Calculations on an O atom (bonded to 5 In; 3.68 Å from the defect) at an O vacancy (charge +2; the missing O was bonded to 2 In and 2 Ga; nearest metals Ga at 2.0 Å, Ga at 2.1 Å, In at 2.4 Å, In at 2.5 Å and Ga at 3.2 Å) in non-crystalline In-Ga oxide of metal composition In:Ga = 1:1 with HSE06 on r2SCAN geometries (remark: such values missed their lab check; a learned potential made the glass) yield a quadrupole coupling C_Q of ¹⁷O of 2.51 MHz. With r2SCAN+rVV10, we obtain for a shorted capacitor of wurtzite Al0.86B0.14N (0001) between Rh(111) electrodes (8 cation planes thick, ordered alloy with zigzag chains of the rarer cation, fcc Rh strained to fit the film, abrupt single-domain model) (remark: not checked against measurements) an out-of-plane electric field in the film (negative if it opposes the polarization) of -5.3 MV/cm. With DFT-PBEsol, we obtain for the band of the Al-O stretch of OH bonded to Al (2 modes per cell) at the reacting site after the step O-H* + MoO2Cl2 → O-MoO2Cl* + HCl on AlN(101̄0) slab with a single H adsorbed on every top-layer N and a single OH on every top-layer Al (computational cell 0.9 nm² in area) (remark: not checked against measurements; the product may have lower forms; rough, from few k-points) an infrared intensity (per cell, summed over both in-plane directions) of 160 km/mol. With PBEsol on r2SCAN geometries, we obtain for a recoiling Ga atom in GaP (F-43m) (bonded to 4 P, 144-atom cell at 0 K, kicked along [-1 1 0.2], 43° from pointing at a bonded neighbour, on a line that passes 0.5 Å from the Ga atom 3.8 Å ahead, one trajectory after a recoil of 13.1 eV) (remark: not checked against measurements) a potential energy over the perfect crystal's (at the trajectory's highest frame) of 9.01 eV.